First-principles data

| Formula | Case | Method | Remark | Result |
|---|---|---|---|---|
| amorphous ZnSnO3 | reaction Sn-O + H2 → Sn-H + H-O of one molecule with one Sn-O bond, at one 1.96 Å bond picked for a low product, with the attacked Sn bonded to 5 O, and the leaving O to 1 Sn and 2 Zn at angles of 110° and 112° to the bond | transition-state theory on r2SCAN+rVV10 | not checked against measurements; a learned potential made the glass; other bonds change too; reducing the cations instead may be far more favourable; the attacked bond doesn't fully break; no tunnelling or back reaction | log10 of the frequency factor in s⁻¹ at 25 °C, zero-point term included 12.9; log10 of the frequency factor in s⁻¹ at 400 °C, zero-point term included 12.8; log10 of the frequency factor in s⁻¹ at 900 °C, zero-point term included 12.8 |
| GeSe (amorphous) | reaction Ge-Se + H2O → Ge-OH + H-Se of one molecule with one Ge-Se bond, at one 2.47 Å bond picked as typical, with the attacked Ge bonded to 2 Se and 2 Ge, and the leaving Se to 3 Ge at angles of 111° and 116° to the bond | transition-state theory on r2SCAN+rVV10 | not checked against measurements; a learned potential made the glass; no tunnelling or back reaction | log10 of the frequency factor in s⁻¹ at 25 °C, zero-point term included 15.0; intrinsic rate constant at 400 °C with the molecule in place at the bond (log10 of the value in s⁻¹) 1.2; log₁₀ of the pseudo-first-order rate constant per bond in s⁻¹, in equilibrium with gas at 1 bar and 400 °C -5.3; log10 of the frequency factor in s⁻¹ at 400 °C, zero-point term included 13.8; intrinsic rate constant at 900 °C with the molecule in place at the bond (log10 of the value in s⁻¹) 6.3; log₁₀ of the pseudo-first-order rate constant per bond in s⁻¹, in equilibrium with gas at 1 bar and 900 °C -0.5 |
| Si-rich hydrogenated amorphous silicon nitride (a-SiN:H, 13 at.% H, Si52N56H16 supercell) | reaction Si-H + NH3 → Si-NH2 + H2 of one molecule with one Si-H bond, one 1.49 Å bond chosen for a low-energy saddle point, first coordination shell 2 H + 2 N around the attacked Si and 1 Si around the leaving H | transition-state theory on r2SCAN+rVV10 | not checked against measurements; the glass is a bond-switching model; other bonds change too; no tunnelling or back reaction | log10 of the frequency factor in s⁻¹ at 900 °C, zero-point term included 12.2 |
| TeO2 (amorphous) | reaction Te-O + H2O → Te-OH + H-O of one molecule with one Te-O bond, a single typical 1.86 Å bond between the attacked Te (bound to 4 O) and the leaving O (bound to 2 Te, bond angle 156°) | transition-state theory on r2SCAN+rVV10 | not checked against measurements; a learned potential made the glass; other bonds change too; no tunnelling or back reaction | log10 of the frequency factor in s⁻¹ at 25 °C, zero-point term included 13.1; intrinsic rate constant at 400 °C with the molecule in place at the bond (log10 of the value in s⁻¹) 0.3; log₁₀ of the pseudo-first-order rate constant per bond in s⁻¹, in equilibrium with gas at 1 bar and 400 °C -5.4; log10 of the frequency factor in s⁻¹ at 400 °C, zero-point term included 13.0; intrinsic rate constant at 900 °C with the molecule in place at the bond (log10 of the value in s⁻¹) 5.7; log₁₀ of the pseudo-first-order rate constant per bond in s⁻¹, in equilibrium with gas at 1 bar and 900 °C -1.0 |
| normal-density SiO2 continuous random network generated by bond switching | reaction Si-O + HCl → Si-Cl + H-O of one molecule with one Si-O bond, breaking one 1.64 Å bond, chosen for its low saddle-point energy, between an attacked Si with 4 O ligands and a leaving O linking 2 Si at an angle of 113° | transition-state theory on r2SCAN+rVV10 | not checked against measurements; the glass is a bond-switching model; rough, as the saddle's unstable mode wasn't resolved; no tunnelling or back reaction | log10 of the frequency factor in s⁻¹ at 900 °C, zero-point term included 11.9 |
| borophosphosilicate glass with a 3:2:14 molar ratio of boron to phosphorus to silicon (model composition Si28B6P4O75) | reaction B-O + H2S → B-SH + H-O of one molecule with one B-O bond, for one 1.37 Å B–O bond chosen for a low-energy transition state, attacked B bonded to 3 O, leaving O bonded to 1 B and 1 Si with a bond angle of 118° | transition-state theory on r2SCAN+rVV10 | not checked against measurements; the glass is a bond-switching model; the attacked bond doesn't fully break; a higher saddle may lie on the way; no tunnelling or back reaction | log10 of the frequency factor in s⁻¹ at 900 °C, zero-point term included 11.7 |
| Si4O5N2 (amorphous) | reaction Si-O + H2 → Si-H + H-O of one molecule with one Si-O bond, attack at the Si of one SiO2N2 unit, 1.63 Å bond taken as typical, leaving O shared by 2 Si with a bridging angle of 152° | transition-state theory on r2SCAN+rVV10 | not checked against measurements; a learned potential made the glass; the highest of 2 saddles; no tunnelling or back reaction | log10 of the frequency factor in s⁻¹ at 25 °C, zero-point term included 8.3; intrinsic rate constant at 400 °C with the molecule in place at the bond (log10 of the value in s⁻¹) -13.0; log₁₀ of the pseudo-first-order rate constant per bond in s⁻¹, in equilibrium with gas at 1 bar and 400 °C -14.8; log10 of the frequency factor in s⁻¹ at 400 °C, zero-point term included 8.6; intrinsic rate constant at 900 °C with the molecule in place at the bond (log10 of the value in s⁻¹) -3.9; log₁₀ of the pseudo-first-order rate constant per bond in s⁻¹, in equilibrium with gas at 1 bar and 900 °C -5.8 |
| borosilicate glass with an atomic ratio B:Si = 4:15 (modeled as Si30B8O72) | reaction B-O + HCl → B-Cl + H-O of one molecule with one B-O bond, at a representative 1.36 Å B–O bond, attacked B coordinated by 3 O, leaving O by 1 B and 1 Si, B–O–Si angle 143° | transition-state theory on r2SCAN+rVV10 | not checked against measurements; the glass is a bond-switching model; the highest of 2 saddles; no tunnelling or back reaction | log10 of the frequency factor in s⁻¹ at 25 °C, zero-point term included 13.0; intrinsic rate constant at 400 °C with the molecule in place at the bond (log10 of the value in s⁻¹) 4.6; log₁₀ of the pseudo-first-order rate constant per bond in s⁻¹, in equilibrium with gas at 1 bar and 400 °C -2.0; log10 of the frequency factor in s⁻¹ at 400 °C, zero-point term included 12.6; intrinsic rate constant at 900 °C with the molecule in place at the bond (log10 of the value in s⁻¹) 7.8; log₁₀ of the pseudo-first-order rate constant per bond in s⁻¹, in equilibrium with gas at 1 bar and 900 °C 1.2 |
| Ta2O5 (amorphous) | reaction Ta-O + HBr → Ta-Br + H-O of one molecule with one Ta-O bond, attack on the Ta of one TaO5 unit, at a 1.9 Å bond selected for a low-lying TS and product, leaving O shared by 2 Ta at an angle of 147° | transition-state theory on r2SCAN+rVV10 | not checked against measurements; a learned potential made the glass; the attacked bond doesn't fully break; no tunnelling or back reaction | log10 of the frequency factor in s⁻¹ at 25 °C, zero-point term included 13.3; log10 of the frequency factor in s⁻¹ at 400 °C, zero-point term included 12.8; log10 of the frequency factor in s⁻¹ at 900 °C, zero-point term included 12.7 |
| amorphous SiOCN with 11% H (modelled as Si40O40N18C10H14) | reaction Si-O + HCl → Si-Cl + H-O of one molecule with one Si-O bond, at one 1.66 Å bond picked as typical, with the attacked Si bonded to 2 O, 1 N and 1 C, and the leaving O to 2 Si at an angle of 120° to the bond | transition-state theory on r2SCAN+rVV10 | not checked against measurements; the glass is a bond-switching model; the highest of 2 saddles; rough, as the saddle's unstable mode wasn't resolved; no tunnelling or back reaction | log10 of the frequency factor in s⁻¹ at 25 °C, zero-point term included 11.4; intrinsic rate constant at 400 °C with the molecule in place at the bond (log10 of the value in s⁻¹) -4.3; log₁₀ of the pseudo-first-order rate constant per bond in s⁻¹, in equilibrium with gas at 1 bar and 400 °C -11.3; log10 of the frequency factor in s⁻¹ at 400 °C, zero-point term included 12.0; intrinsic rate constant at 900 °C with the molecule in place at the bond (log10 of the value in s⁻¹) 2.9; log₁₀ of the pseudo-first-order rate constant per bond in s⁻¹, in equilibrium with gas at 1 bar and 900 °C -4.1 |
| OSG network (SiCOH) of composition Si30C10O55H30 with a third as many CH3 groups as silicon atoms | reaction Si-CH3 + HBr → Si-Br + CH4 of one molecule with one Si-CH3 bond, attack on Si bonded to 3 O and 1 C, cleaving one 1.83 Å bond to C that carries 3 H and 1 Si, at 110°, 110° and 112° to that bond, site chosen for low TS energy | transition-state theory on r2SCAN+rVV10 | not checked against measurements; the glass is a bond-switching model; no tunnelling or back reaction | log10 of the frequency factor in s⁻¹ at 900 °C, zero-point term included 12.1 |
| GeSe2 (amorphous) | reaction Se-Se + H2 → Se-H + H-Se of one molecule with one Se-Se bond, bond length 2.35 Å at one typical site, Se under attack bonded to 1 Se and 1 Ge, leaving Se to 1 Se and 1 Ge, inclined 94° to the bond | transition-state theory on r2SCAN+rVV10 | not checked against measurements; a learned potential made the glass; other bonds change too; no tunnelling or back reaction | log10 of the frequency factor in s⁻¹ at 25 °C, zero-point term included 11.5; intrinsic rate constant at 400 °C with the molecule in place at the bond (log10 of the value in s⁻¹) -1.5; log₁₀ of the pseudo-first-order rate constant per bond in s⁻¹, in equilibrium with gas at 1 bar and 400 °C -5.0; log10 of the frequency factor in s⁻¹ at 400 °C, zero-point term included 11.3; intrinsic rate constant at 900 °C with the molecule in place at the bond (log10 of the value in s⁻¹) 3.9; log₁₀ of the pseudo-first-order rate constant per bond in s⁻¹, in equilibrium with gas at 1 bar and 900 °C 0.3 |
| hydrogenated amorphous silicon carbide (a-SiC:H, 42 at.% H, Si40C44H60 cell) | reaction Si-CH3 + HBr → Si-Br + CH4 of one molecule with one Si-CH3 bond, bond length 1.87 Å, one bond selected for a low transition-state energy, attacked Si (CN: 1 H, 3 C), leaving C (CN: 3 H, 1 Si) at 107°, 112° and 114° to the Si–C bond | transition-state theory on r2SCAN+rVV10 | not checked against measurements; the glass is a bond-switching model; a higher saddle may lie on the way; no tunnelling or back reaction | log10 of the frequency factor in s⁻¹ at 900 °C, zero-point term included 13.0 |
| amorphous SiO2 with one OH group per six Si atoms (Si36O75H6 model) | reaction Si-O + H2S → Si-SH + H-O of one molecule with one Si-O bond, breaking one 1.61 Å bond, chosen for its low saddle-point energy, between an attacked Si with 4 O ligands and a leaving O linking 2 Si at an angle of 140° | transition-state theory on r2SCAN+rVV10 | not checked against measurements; the glass is a bond-switching model; the highest of 2 saddles; rough, as the saddle's unstable mode wasn't resolved; no tunnelling or back reaction | log10 of the frequency factor in s⁻¹ at 25 °C, zero-point term included 10.0; intrinsic rate constant at 400 °C with the molecule in place at the bond (log10 of the value in s⁻¹) -1.4; log₁₀ of the pseudo-first-order rate constant per bond in s⁻¹, in equilibrium with gas at 1 bar and 400 °C -4.2; log10 of the frequency factor in s⁻¹ at 400 °C, zero-point term included 10.4; intrinsic rate constant at 900 °C with the molecule in place at the bond (log10 of the value in s⁻¹) 3.8; log₁₀ of the pseudo-first-order rate constant per bond in s⁻¹, in equilibrium with gas at 1 bar and 900 °C -0.2 |
| amorphous SiO_x network with stoichiometry x = 1.75 (represented by Si40O70) | reaction Si-O + HCl → Si-Cl + H-O of one molecule with one Si-O bond, a single typical 1.63 Å bond between the attacked Si (bound to 4 O) and the leaving O (bound to 2 Si, bond angle 137°) | transition-state theory on r2SCAN+rVV10 | not checked against measurements; the glass is a bond-switching model; rough, as the saddle's unstable mode wasn't resolved; no tunnelling or back reaction | log10 of the frequency factor in s⁻¹ at 900 °C, zero-point term included 11.4 |
| GeS2 (amorphous) | reaction S-S + HCl → S-Cl + H-S of one molecule with one S-S bond, bond length 2.06 Å at one typical site, S under attack bonded to 1 S and 1 Ge, leaving S to 1 S and 1 Ge, inclined 95° to the bond | transition-state theory on r2SCAN+rVV10 | not checked against measurements; a learned potential made the glass; other bonds change too; the highest of 2 saddles; no tunnelling or back reaction | log10 of the frequency factor in s⁻¹ at 900 °C, zero-point term included 12.8 |